We ran transition-state theory on HSE06-D3(BJ)//r2SCAN+rVV10 with a ωB97M-V cluster correction on the etch step (*Ge)2(*GeF)GeF + H2O(g) + H2O(g) → (*Ge)2(*GeF)Ge(OH) + HF(g) + H2O(g) (H2O replacing F, with a second H2O as the proton's relay) on (2×1)-reconstructed Ge(100) surface with each dimer atom capped by a single F (A_cell = 1.28 nm²) (remark: r2SCAN+rVV10 missed its lab check on barriers; the products lie above the transition state) and found that its log10 of the rate constant of crossing the barrier in s⁻¹ (from the adsorbed state, 25 °C) is 5.3, its log10 of the rate constant of crossing the barrier in s⁻¹ (from the adsorbed state, 250 °C) is 8.1 and its log10 of the rate constant of crossing the barrier in s⁻¹ (from the adsorbed state, 600 °C) is 9.5. We ran transition-state theory on HSE06-D3(BJ)//r2SCAN+rVV10 on the reaction Ga-N-H* + TiCl4 → Ga-N-TiCl3* + HCl (next cycle's ligand exchange; following N-H* + GaMe3 → N-GaMe2* + CH4 and then N-GaMe2* + NH3 → N-GaMe(NH2)* + CH4 and then N-GaMe(NH2)* + NH3 → N-Ga(NH2)2* + CH4; the grafted Ga is bonded to one N and one NH2 of the surface) on β-Si₃N₄(0001) slab with 6.0 NH₂ and 6.0 NH surface sites per nm² (A_cell = 1.50 nm²) (remark: r2SCAN+rVV10 missed its lab check on barriers; a higher saddle may lie on the way; the products lie above the transition state) and found that its log10 of the rate constant of crossing the barrier in s⁻¹ (from the adsorbed state, 100 °C) is 0.4, its log10 of the rate constant of crossing the barrier in s⁻¹ (from the adsorbed state, 200 °C) is 3.0, its log10 of the rate constant of crossing the barrier in s⁻¹ (from the adsorbed state, 300 °C) is 4.6 and its log10 of the rate constant of crossing the barrier in s⁻¹ (from the adsorbed state, 400 °C) is 5.7. When the etch step (*O)3Si(OH) + HF(g) → (*O)2SiF(OH) + *OH (HF breaking the Si-O back bond) on a-SiO₂ (1.4 free OH nm⁻²) (Si site with initial Si-O bond lengths of 1.62, 1.63, 1.65 and 1.66 Å, cleavage of the 1.66 Å bond, 1.45 nm² surface cell) is calculated with transition-state theory on HSE06-D3(BJ)//r2SCAN+rVV10 with a CCSD(T) cluster correction (remark: r2SCAN+rVV10 missed its lab check on barriers; one patch of a glass that a learned potential made; one site of one small amorphous model; the surface is metastable, as it has a lower form), the log10 of the rate constant of crossing the barrier in s⁻¹ (from the adsorbed state, 25 °C) is -3.2, the log10 of the rate constant of crossing the barrier in s⁻¹ (from the adsorbed state, 250 °C) is 3.2 and the log10 of the rate constant of crossing the barrier in s⁻¹ (from the adsorbed state, 600 °C) is 6.6. When the reaction H* + H* → H2(g) (recombinative desorption) at two bonded surface atoms (Ga-H and As-H) on otherwise bare GaAs (110) face strained −1.5% parallel to the surface (in-plane supercell area 1.31 nm²) is calculated with transition-state theory on RPBE//r2SCAN+rVV10 (remark: r2SCAN+rVV10 missed its lab check on barriers; a higher saddle may lie on the way), the log10 of the rate constant of crossing the barrier in s⁻¹ (400 °C) is 4.3, the log10 of the rate constant of crossing the barrier in s⁻¹ (550 °C) is 5.9 and the log10 of the rate constant of crossing the barrier in s⁻¹ (700 °C) is 7.1. We ran transition-state theory on rev-vdW-DF2//r2SCAN+rVV10 on the etch step (*Si)2(*SiF)SiF + H2O(g) → (*Si)2SiF(OH) + *SiHF (H2O breaking the Si-Si dimer bond) on (2×1)-reconstructed Si(100) surface with each dimer atom capped by a single F (A_cell = 1.18 nm²) (remark: r2SCAN+rVV10 missed its lab check on barriers) and found that its log10 of the rate constant of crossing the barrier in s⁻¹ (from the adsorbed state, 25 °C) is -6.3, its log10 of the rate constant of crossing the barrier in s⁻¹ (from the adsorbed state, 250 °C) is 1.6 and its log10 of the rate constant of crossing the barrier in s⁻¹ (from the adsorbed state, 600 °C) is 5.8. When the reaction In(CH3)2* → InCH3* + CH3* (decomposition of an adsorbed fragment; the group's CH3 moves to a surface In atom that is three or more bonds from its site, and its In atom bonds to a surface N atom that is two bonds from its site) at two bonded surface atoms (In-H and N-In(CH3)2) on InN (101̄0) surface, otherwise clean (in-plane supercell area 1.61 nm²) is calculated with transition-state theory on r2SCAN+rVV10 (remark: this method missed its lab check on barriers; the surface rearranged as it relaxed), the log10 of the rate constant of crossing the barrier in s⁻¹ (from the start of the path, 400 °C) is 10.7, the log10 of the rate constant of crossing the barrier in s⁻¹ (from the start of the path, 550 °C) is 10.9 and the log10 of the rate constant of crossing the barrier in s⁻¹ (from the start of the path, 700 °C) is 11.1.